When the removal of one surface atom as W(g) on initially bare W(110), after adsorbing 7.1 S per nm² (0.85 nm² cell) is calculated with r2SCAN+rVV10 (remark: not checked against measurements; an upper bound), the lowest removal energy found among the sites, with any ligands supplied by the surface is 9.17 eV.
We ran r2SCAN+rVV10 on the removal of one surface atom as RuCl3(g) on clean Ru(10-10) surface after uptake of 4.4 Cl atoms/nm² (0.92 nm² cell) (remark: not checked against measurements; an upper bound; its electronic state is in doubt; r2SCAN+rVV10's magnetism here may be an artefact) and found that its lowest removal energy found among the sites, with any ligands supplied by the surface is 9.30 eV.
We ran r2SCAN+rVV10 on the removal of one surface atom as NH3(g) on rearranged form of bare β-Si3N4(0001), after adsorbing 2.7 H per nm² (1.50 nm² cell) (remark: not checked against measurements; an upper bound) and found that its lowest removal energy found among the sites, with any ligands supplied by the surface is 6.82 eV.
We ran rev-vdW-DF2//r2SCAN+rVV10 on the removal of one surface atom as GeBr2(g) on Ge(111) with one H on every top Ge atom after H→Br exchange of 4.8 per nm² (1.25 nm² cell) (remark: not checked against measurements; an upper bound) and found that its lowest removal energy found among the sites, with any ligands supplied by the surface is 3.05 eV.
When the removal of one surface atom as TaCl5(g) on clean Ta(110) surface after uptake of 6.5 Cl atoms/nm² (0.92 nm² cell) is calculated with RPBE//r2SCAN+rVV10 (remark: not checked against measurements; an upper bound), the lowest removal energy found among the sites, with any ligands supplied by the surface is 7.05 eV.
When the removal of one surface atom as SiF3(g) on F-covered Si(111) at 19.5 F atoms/nm², starting from the clean (2×2) reconstruction with adatoms and rest atoms (1.53 nm² cell) is calculated with HSE06//r2SCAN+rVV10 (remark: not checked against measurements; a rebuilt layer, which a real surface needn't reach; an upper bound), the lowest removal energy found among the sites, with any ligands supplied by the surface is 2.67 eV.
We ran RPBE//r2SCAN+rVV10 on the removal of one surface atom as SiCl4(g) on H-covered 4H-SiC(000-1) face (H:C = 1:1 in the top layer) after 6.1 H per nm² are replaced by Cl (0.98 nm² cell) (remark: not checked against measurements; an upper bound; on the hexagonally stacked one of this polytype's two terraces) and found that its lowest removal energy found among the sites, with any ligands supplied by the surface is 1.11 eV.
When the removal of one surface atom as InBr3(g) on initially bare InP(110), after adsorbing 12.2 Br per nm² (1.47 nm² cell) is calculated with RPBE//r2SCAN+rVV10 (remark: not checked against measurements; a rebuilt layer, which a real surface needn't reach; an upper bound), the lowest removal energy found among the sites, with any ligands supplied by the surface is 0.07 eV.
We ran rev-vdW-DF2//r2SCAN+rVV10 on the removal of one surface atom as SiF4(g) on rearranged form of bare C54-TiSi2(001), after adsorbing 11.5 F per nm² (1.57 nm² cell) (remark: not checked against measurements; a rebuilt layer, which a real surface needn't reach; an upper bound) and found that its lowest removal energy found among the sites, with any ligands supplied by the surface is 0.35 eV.
We ran rev-vdW-DF2//r2SCAN+rVV10 on the removal of one surface atom as AlF3(g) on F adsorbed on clean AlN(10-10), coverage 13.0 nm⁻² (0.93 nm² cell) (remark: not checked against measurements; a rebuilt layer, which a real surface needn't reach; an upper bound; not fully relaxed) and found that its lowest removal energy found among the sites, with any ligands supplied by the surface is 3.44 eV.
When the removal of one surface atom as AgO(g) on clean Ag(100) surface after uptake of 6.0 O atoms/nm² (1.33 nm² cell) is calculated with rev-vdW-DF2//r2SCAN+rVV10 (remark: not checked against measurements; an upper bound), the lowest removal energy found among the sites, with any ligands supplied by the surface is 4.01 eV.
When the removal of one surface atom as LaF3(g) on rearranged fluorinated hex-La2O3(0001) carrying F and 1.7 adsorbed HF per nm² (1.20 nm² cell) is calculated with r2SCAN+rVV10 (remark: not checked against measurements; a rebuilt layer, which a real surface needn't reach; an upper bound), the lowest removal energy found among the sites, with any ligands supplied by the surface is 6.33 eV.
We ran RPBE//r2SCAN+rVV10 on the removal of one surface atom as GaCl3(g) on GaN(0001) with 75% of the surface Ga atoms terminated by OH and 25% by H2O, after adsorption of 3.8 HCl/nm² (1.05 nm² cell) (remark: not checked against measurements; a rebuilt layer, which a real surface needn't reach; an upper bound; the polar slab has an unscreened field; the starting surface has a lower form) and found that its lowest removal energy found among the sites, with any ligands supplied by the surface is 2.46 eV.
We ran RPBE//r2SCAN+rVV10 on the removal of one surface atom as SiF4(g) on rearranged form of α-cristobalite SiO2(101) with NH2, after adsorbing 4.9 HF per nm² (1.63 nm² cell) (remark: not checked against measurements; an upper bound; the surface is metastable, as it has a lower form) and found that its lowest removal energy found among the sites, with any ligands supplied by the surface is 4.10 eV.
We ran RPBE//r2SCAN+rVV10 on the removal of one surface atom as AsCl3(g) on Cl adsorbed on clean GaAs(110), coverage 3.0 nm⁻² (1.35 nm² cell) (remark: not checked against measurements; a rebuilt layer, which a real surface needn't reach; an upper bound) and found that its lowest removal energy found among the sites, with any ligands supplied by the surface is 3.06 eV.
When the removal of one surface atom as ZrCl4(g) on hydroxylated monoclinic ZrO2 (001) slab, 7.5 bridging OH per nm², 5.6 OH per nm² replaced by Cl (1.07 nm² cell) is calculated with RPBE//r2SCAN+rVV10 (remark: not checked against measurements; an upper bound), the lowest removal energy found among the sites, with any ligands supplied by the surface is 0.10 eV.